Computed values

* Nb1 O6 Sb1 Sr1 (P312): r²SCAN highest Γ-point phonon frequency of the simulation cell 716.2 cm-1
* Os1 Sn1 Zr1 (P-62m): GGA-PBEsol bulk modulus B0 165 GPa
* LaAsO4 (I41/amd): r²SCAN (remark: without LO-TO splitting) highest phonon wavenumber at q = 0 (without LO–TO splitting) 854 cm-1
* Al1 Pt2 Sr2 (Immm): r²SCAN density of electronic states g(E) within roughly 0.2 eV on either side of the Fermi level 0.395 states/eV per atom, Drude ħω_p (rms average over x, y and z) 3.968 eV, mean ρ0 × λ over crystal directions 21.30 10⁻¹⁶ Ω m²
* Be1 S4 Zn3 (R3m), ε = +2.4% along [1-100], all other strain components zero: r²SCAN calculated Eg 3.02 eV
* La2 Ni1 O2 (I4/mmm): r²SCAN+rVV10 (remark: doubtful: the cell's symmetry or starting geometry may have kept it from a lower structure) magnetization M 0.21 μB/atom
* Co2 Mn1 Pb3 (Cmmm), in the MnCo2Sn3 lattice: r²SCAN density of electronic states g(E) within roughly 0.2 eV on either side of the Fermi level 0.557 states/eV per atom, spin polarization ratio near the Fermi energy -21.03 %, maximum atom-resolved spin moment 3.579 μ_B
* C4 Ge3 Ti1 (P3m1): PET-MAD-S 1.6 (machine-learned potential) lowest q = 0 optical phonon frequency ν_opt (minus sign if imaginary) 106.8 cm-1
* As5 Ga6 N1 (P31m): HSE mh* (harmonic average over directions) 0.168 m_0, ΔE_mix vs. P63mc GaN and P63mc GaAs 93.47 meV per atom
* TiAl3-type Pd3In: optB88-vdW (remark: without LO-TO splitting) highest phonon wavenumber at q = 0 (without LO–TO splitting) 196 cm-1
* Al3 Nb1 Ti2 (P-6m2): MACE-MPA-0 (machine-learned potential) (remark: without LO-TO splitting) highest phonon wavenumber at q = 0 (without LO–TO splitting) 274 cm-1
* cubic BaMoO3, (001)-plane biaxial strain: +3.6%, cell clamped out of plane: HSE (remark: without LO-TO splitting) highest phonon wavenumber at q = 0 (without LO–TO splitting) 493 cm-1
* TlPF6 (thallium hexafluorophosphate) (R-3m): QSGW calculated Eg 10.93 eV
* B1 Cu1 Ga1 Na1 O4 (I-4): MS1 formation enthalpy -1.72 eV/atom
* ordered Y2Co2In0.5Ga0.5 (C2/m): GGA-PBEsol bulk modulus B0 101 GPa
* Al1 Ga1 S1 Se1 Te1 (P1): SCAN+rVV10 conduction-band effective mass 0.32 m_0